First-principles data

At the RPA+rSE@PBEsol//r²SCAN+rVV10 level, AlCl3 adsorbed on bare hexagonal La2O3(0001) (coverage 0.83 per nm², intact) (remark: not checked against measurements; counts from the monomer, though the vapour can be largely dimers) shows an energy of adsorption, negative when adsorption is favorable of -3.34 eV. At the RPA@PBEsol//r²SCAN+rVV10 level, ZnEt2 adsorbed on bare α-Al2O3(0001) (coverage 0.73 per nm², intact) (remark: not checked against measurements; at best metastable, as a reacted form is lower in r2SCAN+rVV10) shows an energy of adsorption, negative when adsorption is favorable of -1.79 eV. According to RPBE//rev-vdW-DF2, HF adsorbed on Mo(110) precovered with 10.7 O per nm² (1.12 nm² cell) (remark: the same calculation in rev-vdW-DF2 missed its lab check on clean surfaces; the layer has a lower arrangement that the search missed) has an Ead (negative = bound) of -0.04 eV and a change in adsorbate binding energy from the clean surface (positive = weakened, negative = strengthened) of 0.01 eV. According to optB88-vdW//rev-vdW-DF2, Ir(acac)(CO)2 adsorbed on Ir(111) precovered with 1.2 acac per nm² (1.61 nm² cell, acac: acetylacetonate) (remark: the same calculation in rev-vdW-DF2 missed its lab check on clean surfaces) has an Ead (negative = bound) of -2.86 eV and a change in adsorbate binding energy from the clean surface (positive = weakened, negative = strengthened) of 0.14 eV. According to rev-vdW-DF2//r²SCAN+rVV10, dicobalt hexacarbonyl tert-butylacetylene adsorbed on amorphous Si3N4 with 4.3 NH2 and 4.3 NH per nm² (coverage 0.43 per nm², intact) (remark: not checked against measurements; one small patch, and a learned potential made the glass; the surface is metastable, as it has a lower form) has an energy of adsorption, negative when adsorption is favorable of -0.75 eV. At the vdW-DF2 level, hexafluorobutadiene adsorbed on bare RuAl(110) (coverage 1.00 per nm², intact) (remark: the same calculation in r2SCAN+rVV10 missed its lab check; at best metastable, as a reacted form is lower in r2SCAN+rVV10) shows an energy of adsorption, negative when adsorption is favorable of -1.36 eV. According to r²SCAN+rVV10, O₂ adsorbed on Si-CH₃-terminated a-SiO₂ (4.1 Si-CH₃ nm⁻²) (coverage 0.69 per nm², intact) (remark: not checked against measurements; one small patch, and a learned potential made the glass; at best metastable, as a reacted form is lower in r2SCAN+rVV10) has an energy of adsorption, negative when adsorption is favorable of -0.14 eV. According to r²SCAN+rVV10//rev-vdW-DF2, Rh(211) with adsorbed cyclo-CH₂CH₂CH₂CH₂CH₂CH₂CHCH (remark: the same calculation in rev-vdW-DF2 missed its lab check; the slab's lower magnetic state isn't used) has an Ead (negative = bound) of -2.44 eV and a formation energy w.r.t. CH₄(g) + H₂(g) of 5.29 eV.